First-principles data

| Compound | Symmetry | System | Method | Result | measured |
|---|---|---|---|---|---|
| YTaF8 | P422 | - | r2SCAN+rVV10 | density 6.25 g/cm³; energy above competing phases 18 meV/atom; cohesive energy 5.87 eV/atom | - |
| Nb4MoAs4 | I4/m | - | DFT (PBEsol) | density 7.89 g/cm³; energy above competing phases 45 meV/atom; states at Fermi level 0.40 per eV per atom | - |
| CuMoO4 (copper molybdate) | Cmcm | - | r2SCAN+U | density 4.84 g/cm³; energy above competing phases 49 meV/atom | - |
| ordered AlAs0.5P0.5 | P-4m2 | - | r2SCAN meta-GGA | density 3.06 g/cm³; energy above competing phases 7 meV/atom; cohesive energy 4.04 eV/atom | - |
| NiPdO3 | C2/m | - | r2SCAN+U | density 6.30 g/cm³ | - |
| HoNiPb5 | P3 | - | r2SCAN meta-GGA | density 10.62 g/cm³; energy above competing phases 52 meV/atom; states at Fermi level 0.37 per eV per atom | - |
| Re5Os4B | P-6m2 | spin polarization neglected | r2SCAN meta-GGA | density 20.81 g/cm³; cohesive energy 7.61 eV/atom; states at Fermi level 0.489 per eV per atom | - |
| CoRh2 | Pnma | - | r2SCAN meta-GGA | density 11.24 g/cm³; energy above competing phases 33 meV/atom; cohesive energy 5.19 eV/atom; states at Fermi level 0.80 per eV per atom | - |
| Sc4B3Bi | C2/m | - | r2SCAN meta-GGA | density 5.17 g/cm³; energy above competing phases 105 meV/atom; cohesive energy 5.27 eV/atom; states at Fermi level 0.38 per eV per atom | - |
| HfCuAg2 | P4/nmm | - | r2SCAN meta-GGA | density 11.15 g/cm³; energy above competing phases 41 meV/atom; cohesive energy 4.06 eV/atom; states at Fermi level 0.40 per eV per atom | - |
| VMnH4 | R-3m | - | r2SCAN meta-GGA | density 4.48 g/cm³; cohesive energy 3.04 eV/atom; states at Fermi level 0.285 per eV per atom | - |
| ScCoB4 | Pbam | - | r2SCAN meta-GGA | density 4.76 g/cm³; energy above competing phases -39 meV/atom; cohesive energy 6.24 eV/atom; states at Fermi level 0.31 per eV per atom | - |
| PrScSiO5 | P-1 | - | r2SCAN meta-GGA | density 4.78 g/cm³ | - |
| Bi3O2Se3 | I4/mmm | - | r2SCAN+D4 | density 8.21 g/cm³; energy above competing phases 36 meV/atom | - |
| Ta3C2 | P4/nmm | - | r2SCAN meta-GGA | density 14.89 g/cm³; cohesive energy 8.39 eV/atom; states at Fermi level 0.29 per eV per atom | - |
| CsRb5Te3 | Pnma | - | DFT (PBEsol) | density 3.60 g/cm³ | - |
| PtSc2S4 | P-1 | - | r2SCAN+rVV10 | density 4.81 g/cm³; cohesive energy 5.51 eV/atom | - |
| PbTi11N11 | P4/nmm | spin polarization neglected | r2SCAN meta-GGA | density 5.93 g/cm³; cohesive energy 6.44 eV/atom; states at Fermi level 0.415 per eV per atom | - |
| Cu2FeAlTe4 | P-4m2 | - | r2SCAN+rVV10 | density 5.65 g/cm³; energy above competing phases 46 meV/atom; cohesive energy 3.57 eV/atom | - |
| Ta5Re2Os8Al5 | I4/mmm | - | r2SCAN meta-GGA | density 16.33 g/cm³; energy above competing phases 36 meV/atom; cohesive energy 7.47 eV/atom; states at Fermi level 0.29 per eV per atom | - |
| Ag2CuSeO4 | P-1 | - | r2SCAN+rVV10 | density 6.50 g/cm³; energy above competing phases 39 meV/atom; cohesive energy 3.68 eV/atom | - |
| ScCr2Co | F-43m | - | r2SCAN meta-GGA | density 5.80 g/cm³; energy above competing phases 234 meV/atom; cohesive energy 3.85 eV/atom; states at Fermi level 0.78 per eV per atom | - |
| YAl3Se6 | C2/c | - | r2SCAN+rVV10 | density 4.21 g/cm³; energy above competing phases 39 meV/atom; cohesive energy 4.43 eV/atom | - |
| GaRhF6 | P21/c | - | r2SCAN meta-GGA | density 5.13 g/cm³; energy above competing phases 4 meV/atom; cohesive energy 4.05 eV/atom | - |
| Mo2TcNi3Si3 | Pnma | - | r2SCAN meta-GGA | density 8.19 g/cm³; energy above competing phases 45 meV/atom; cohesive energy 5.52 eV/atom; states at Fermi level 0.55 per eV per atom | - |
| Ba2ThZr4N8 | I4/mmm | - | r2SCAN meta-GGA | density 6.80 g/cm³; energy above competing phases -44 meV/atom; cohesive energy 6.46 eV/atom | - |
| SbAs (antimony arsenide) | R-3m | - | r2SCAN+rVV10 | density 6.24 g/cm³; energy above competing phases 12 meV/atom; cohesive energy 2.91 eV/atom; states at Fermi level 0.07 per eV per atom | SbAs (allemontite, R-3m): density = 6 g/cm³ |
| BaTiAs2 | Cccm | - | r2SCAN meta-GGA | density 4.73 g/cm³; cohesive energy 4.16 eV/atom; states at Fermi level 0.053 per eV per atom | - |
| Pb2PoS | R-3m | - | r2SCAN meta-GGA | density 8.55 g/cm³; energy above competing phases 75 meV/atom; cohesive energy 3.13 eV/atom | - |
| CaNiIn2O5 | P2/m | - | r2SCAN+U | density 6.28 g/cm³; energy above competing phases 41 meV/atom | - |
| LaCo2F7 | P21 | - | r2SCAN+U | density 5.05 g/cm³; energy above competing phases 30 meV/atom | - |
| Hf4S5 | Pmn21 | - | r2SCAN+rVV10 | density 8.84 g/cm³; energy above competing phases 45 meV/atom; cohesive energy 6.40 eV/atom; states at Fermi level 0.21 per eV per atom | - |